{"formula": "gaseous Si(tBu)F3", "case": "name: (tert-butyl)trifluorosilane", "xc": "ωB97M-V//ωB97X-D3(BJ)", "remark": "not checked against measurements", "vertical ionization potential [eV]": 10.91, "AIE [eV]": 9.86}